Si2Te3 in P-31m, No. 162
functional: r2SCAN+rVV10
formation energy: 0.00 eV/atom
observed: Si2Te3 (P-31c): formation enthalpy -18.6 kcal/mol, or -0.161 eV/atom (298 K)

zinc silicide Zn2Si in Fm-3m, No. 225
functional: PET-MAD-S 1.6 (machine-learned potential)
formation energy: 0.14 eV/atom

LiAg3Sr4As4 in I-42m
functional: SOGGA
formation energy: -0.78 eV/atom

Ga3As2Sb in P3m1
functional: r2SCAN
formation energy: -0.34 eV/atom

La-Cu-Ga compound LaCuGa2 in R-3m, No. 166
functional: PET-OMAD-S (machine-learned potential)
formation energy: -0.50 eV/atom

ZnWO4 in I41/a
functional: r2SCAN-L
formation energy: -1.95 eV/atom
observed: ZnWO4 (P2/c): formation enthalpy -1235 kJ/mol, or -2.134 eV/atom (298 K)

Hf2Ti2CN2 in Imm2
functional: r2SCAN
formation energy: -1.41 eV/atom

Co2Ni2AsP in Imma
functional: WC
remark: doubtful: it includes the strain energy of another functional's geometry
formation energy: -0.42 eV/atom

BaCa2Sr3F6 in C2/m
functional: HSE06
formation energy: -2.88 eV/atom

TaAgAl in Imma
functional: r2SCAN+rVV10
formation energy: -0.01 eV/atom

Co-Ni compound Co4Ni in I4/m, No. 87
functional: PBEsol
formation energy: 0.01 eV/atom

Na2CdSTe in P3m1, No. 156
functional: MACE-MPA-0 (machine-learned potential)
formation energy: -0.85 eV/atom

AgGaP2Se6 in C2
functional: r2SCAN+D3(BJ)
formation energy: -0.27 eV/atom

ZnInAlSe4 in I-4
functional: LDA
remark: doubtful: it includes the strain energy of another functional's geometry
formation energy: -0.66 eV/atom

Sr2RuAgN in P4/mmm
functional: HSE06
formation energy: -0.34 eV/atom

indium silver selenide InAgSe2 in P2/m, No. 10
functional: vdW-DF2
remark: doubtful: it includes the strain energy of another functional's geometry
formation energy: -0.24 eV/atom
observed: InAgSe2 (I-42d): formation enthalpy -241.8 kJ/mol

Ta2AlB in P63/mmc
functional: r2SCAN
formation energy: -0.52 eV/atom

magnesium silver scandium telluride MgAgScTe3 in Cm, No. 8
functional: PET-OMat-S (machine-learned potential)
formation energy: -0.73 eV/atom

InGa4AsN3Sb in Cm
functional: r2SCAN
formation energy: -0.13 eV/atom

K2AsBr5 in C2, No. 5
functional: optB88-vdW
remark: doubtful: it includes the strain energy of another functional's geometry
formation energy: -1.34 eV/atom

magnesium tin oxide MgSn3O4 in Amm2, No. 38
functional: LDA
remark: doubtful: it includes the strain energy of another functional's geometry
formation energy: -1.83 eV/atom

La2RhC in Immm
functional: optB88-vdW
formation energy: -0.34 eV/atom

lanthanum nitride La2N in P4/mmm, No. 123
functional: LDA
formation energy: -1.02 eV/atom

Hf-Zr-Mo-Ga compound HfZrMoGa in P4mm, No. 99
functional: vdW-DF3-opt2
formation energy: -0.36 eV/atom